r2SCAN predicts that a Ga atom (neighbours O at 1.87, 1.87 and 1.95 Å; H at 1.56 Å; nearest metal Ga at 3.03 Å; 1.56 Å from the defect) at an O vacancy holding one H (charge +1; as H on metal; the missing O was bonded to 2 Ga and 1 Zn; nearest metals Ga at 1.8 Å, Ga at 2.2 Å, Zn at 2.4 Å, Ga at 2.9 Å and Ga at 3.1 Å) in amorphous gallium zinc oxide with an atomic Ga:Zn ratio of 5:1 (remark: not checked against measurements; a learned potential made the glass; without the cell's charged background, about 0.2 eV higher per unit of positive charge; with the core hole its sign may differ) has an initial-state Ga 1s binding-energy shift (relative to its element's mean in the defect-free film) of 0.52 eV and an initial-state Ga 1s binding-energy shift (relative to the same atom without the defect) of 0.13 eV.

r2SCAN gives a Ga atom (bonded to 4 O; 3.04 Å from the defect) at interstitial H (charge +1; as a hydroxyl; nearest metals Ga at 2.4 Å, Ga at 2.5 Å, Zn at 2.8 Å, Zn at 2.8 Å and Ga at 3.0 Å) in amorphous gallium zinc oxide with an atomic Ga:Zn ratio of 1:1 (remark: not checked against measurements; a learned potential made the glass; without the cell's charged background, about 0.2 eV higher per unit of positive charge; with the core hole its sign may differ) an initial-state Ga 1s binding-energy shift (relative to its element's mean in the defect-free film) of -0.04 eV and an initial-state Ga 1s binding-energy shift (relative to the same atom without the defect) of 0.27 eV.